{"formula": "alpha-Al2O3", "case": "Ca substitutional on Al neighboring a Mg substitutional on Al (Ca_{Al}–Mg_{Al}), charge -1, spin 1/2, about C1 symmetry, nucleus: Al with 6 O at 1.82 to 1.98 Å, 1.92 Å from the atom with the most spin", "xc": "HSE06", "remark": "the isotropic part lacks core polarization", "smallest-magnitude principal value of the ²⁷Al hyperfine tensor [MHz]": -15.7, "principal ²⁷Al hyperfine coupling of second-largest magnitude [MHz]": -17.0, "principal ²⁷Al hyperfine coupling of largest magnitude [MHz]": -18.0}
{"formula": "AlN", "case": "Mg substitutional on Al neighboring an Y substitutional on Al (Mg_{Al}–Y_{Al}), charge 0, spin 1/2, about Cs symmetry, nucleus: Al with 4 N at 1.87 to 1.90 Å, 4.52 Å from the atom with the most spin, mean of 2 alike", "xc": "HSE06", "remark": "the isotropic part lacks core polarization", "smallest-magnitude principal value of the ²⁷Al hyperfine tensor [MHz]": -0.12, "principal ²⁷Al hyperfine coupling of second-largest magnitude [MHz]": -0.14, "principal ²⁷Al hyperfine coupling of largest magnitude [MHz]": 3.86}